Task: estimate the DFT-PBE result for Sb<sub>3</sub>GaAs<sub>4</sub> (R3m) (remark: doubtful).
Answer: cell parameter along the c axis 62.42 angstrom

Task: estimate the PBE+D3(BJ) result for In<sub>4</sub>GaP<sub>2</sub>Sb<sub>3</sub> (R3m) (+2.4% uniaxial strain parallel to [0001]).
Answer: V/N 30.6 Å³/atom